Simulation summary

1. orthorhombic LaScO3 in Pnma, +1.6% biaxial strain in the (001) plane: SCAN+rVV10 energy relative to the unstrained structure 5.595 meV/atom, average in-plane stress (σxx + σyy)/2 (tensile > 0) 4.338 GPa
2. Cs2SeI4 in I4/mmm, no. 139, ε_biax = +3% in the (001) plane, all other strains zero: TM energy relative to the unstrained structure 4.778 meV/atom, average in-plane stress (σxx + σyy)/2 (tensile > 0) 0.492 GPa
3. Sn3GeS2Se6 in P3m1, no. 156, ε_biax = -0.8% in the (0001) plane: r2SCAN+D3(BJ) energy relative to the unstrained structure 1.463 meV/atom, average in-plane stress (σxx + σyy)/2 (tensile > 0) -1.204 GPa
4. Ni4Ti2ZrHfGe4 in Pm, no. 6, [010], [001] shear strain component = +2.25%: r2SCAN+rVV10 energy relative to the unstrained structure 2.307 meV/atom, shear stress τ 2.108 GPa
5. Al2Y in P6/mmm, no. 191, ε_biax = +2% in the (0001) plane, all other strains zero: r2SCAN (remark: doubtful) energy relative to the unstrained structure 10.86 meV/atom
6. Ca2SSe in R-3m, no. 166, ε_biax = +1.5% in the (0001) plane: rSCAN energy relative to the unstrained structure 3.521 meV/atom, average in-plane stress (σxx + σyy)/2 (tensile > 0) 1.579 GPa
7. SiC in P42/mnm, no. 136, -3% strain along [100], no Poisson relaxation: r2SCAN+D4 energy relative to the unstrained structure 12.11 meV/atom, uniaxial stress (tension positive) -11.79 GPa
8. Ag4TeS7 in P1, no. 1, ε_biax = +1.2% in the (001) plane: PET-OMat-S (machine-learned potential) energy relative to the unstrained structure 0.907 meV/atom, average in-plane stress (σxx + σyy)/2 (tensile > 0) 0.536 GPa
9. SrTa2O6 in C2/m, +2.4% shear strain between [100] and [010]: r2SCAN+D3(BJ)+SOC energy relative to the unstrained structure 1.273 meV/atom, shear stress τ 1.169 GPa
10. ZrGeO4 in Cmmm, no. 65, ε_biax = -3% in the (001) plane: rigid-ion Morse (force field) energy relative to the unstrained structure 33.90 meV/atom, average in-plane stress (σxx + σyy)/2 (tensile > 0) -16.92 GPa
11. In2Mg2O5 in R3m, no. 160, +3% [0001] uniaxial strain: PBEsol energy relative to the unstrained structure 5.772 meV/atom, uniaxial stress (tension positive) 4.784 GPa
12. ZnO2 in Pa-3, -0.5% biaxial strain in the (110) plane: r2SCAN+D4 energy relative to the unstrained structure 0.417 meV/atom, average in-plane stress (σxx + σyy)/2 (tensile > 0) -1.403 GPa
13. ZnSeF in C2, no. 5, ε_biax = +1.6% in the (001) plane: PBEsol energy relative to the unstrained structure 1.757 meV/atom, average in-plane stress (σxx + σyy)/2 (tensile > 0) 0.824 GPa
14. AlB2N2P in I-4m2, no. 119, -1.5% [110] uniaxial strain: PBEsol energy relative to the unstrained structure 1.894 meV/atom, uniaxial stress (tension positive) -4.394 GPa
15. AlN in Fm-3m, no. 225, ε_biax = +2.4% in the (001) plane, all other strains zero: WC energy relative to the unstrained structure 16.55 meV/atom, average in-plane stress (σxx + σyy)/2 (tensile > 0) 12.80 GPa
16. BiLaNa2S4 in P2/m, no. 10, +0.5% [100] uniaxial strain: r2SCAN energy relative to the unstrained structure 0.096 meV/atom, uniaxial stress (tension positive) 0.246 GPa
17. Be2LiNaSb2 in P-3m1, no. 164, +3.6% strain along [11-20], no Poisson relaxation: PBEsol energy relative to the unstrained structure 8.775 meV/atom, uniaxial stress (tension positive) 3.830 GPa
18. hexagonal ZnTe in P63mc, no. 186, ε_biax = -1.2% in the (10-10) plane: PBEsol energy relative to the unstrained structure 2.407 meV/atom, average in-plane stress (σxx + σyy)/2 (tensile > 0) -1.163 GPa
19. AlAgS2 in P3m1, no. 156, ε_biax = -1.5% in the (0001) plane: PBEsol energy relative to the unstrained structure 4.100 meV/atom, average in-plane stress (σxx + σyy)/2 (tensile > 0) -2.444 GPa
20. Al2In2PAsSb2 in Cm, -1.5% uniaxial strain along [100]: r2SCAN energy relative to the unstrained structure 1.969 meV/atom, uniaxial stress (tension positive) -1.499 GPa
21. ZrSe2 in R-3m, no. 166, ε_biax = +1.5% in the (0001) plane, all other strains zero: r2SCAN+D3(BJ) energy relative to the unstrained structure 4.838 meV/atom, average in-plane stress (σxx + σyy)/2 (tensile > 0) 1.967 GPa
22. Zn2Y2Cu2As3P in Cm, +1% biaxial strain in the (001) plane: PBEsol energy relative to the unstrained structure 1.297 meV/atom, average in-plane stress (σxx + σyy)/2 (tensile > 0) 1.154 GPa
23. GaInN2 in P-4m2, no. 115, ε_biax = -2% in the (100) plane: PBEsol energy relative to the unstrained structure 10.69 meV/atom, average in-plane stress (σxx + σyy)/2 (tensile > 0) -6.399 GPa
24. InIrZrMg in F-43m, no. 216, +1.5% [110] uniaxial strain: r2SCAN energy relative to the unstrained structure 1.788 meV/atom, uniaxial stress (tension positive) 2.147 GPa
25. La2Br4ICl in Amm2, +1.2% shear strain between [010] and [100]: MS1 energy relative to the unstrained structure 0.240 meV/atom, shear stress τ 0.178 GPa
26. Zn3Cd2SSe4 in R3m, no. 160, ε_biax = -3% in the (11-20) plane: PET-OMat-S+D3(BJ) (machine-learned potential) energy relative to the unstrained structure 13.43 meV/atom, average in-plane stress (σxx + σyy)/2 (tensile > 0) -2.896 GPa
27. AlScCu2Se4 in I-42m, no. 121, ε_biax = +1% in the (001) plane: Hartree-Fock energy relative to the unstrained structure 1.105 meV/atom, average in-plane stress (σxx + σyy)/2 (tensile > 0) 0.700 GPa
28. Ti2Ta2GeSi in P4mm, no. 99, [110], [001] shear strain component = +0.75%: PET-OMAD-S (machine-learned potential) energy relative to the unstrained structure 0.157 meV/atom, shear stress τ 0.424 GPa
29. MgCd2Zn2O5 in R3m, +2% biaxial strain in the (10-10) plane: LDA energy relative to the unstrained structure 5.333 meV/atom, average in-plane stress (σxx + σyy)/2 (tensile > 0) 3.273 GPa
30. BiIn4 in P-3m1, no. 164, +0.8% [1-100] uniaxial strain: MACE-MPA-0 (machine-learned potential) energy relative to the unstrained structure 0.061 meV/atom, uniaxial stress (tension positive) 0.093 GPa
31. Al2GaPAs2 in P3m1, no. 156, ε_biax = +2.4% in the (0001) plane, all other strains zero: PET-OMat-S (machine-learned potential) energy relative to the unstrained structure 13.24 meV/atom, average in-plane stress (σxx + σyy)/2 (tensile > 0) 3.719 GPa
32. ZnLiN in F-43m, no. 216, +1% strain along [111], no Poisson relaxation: PET-OMat-S+D3(BJ) (machine-learned potential) energy relative to the unstrained structure 0.632 meV/atom, uniaxial stress (tension positive) 2.121 GPa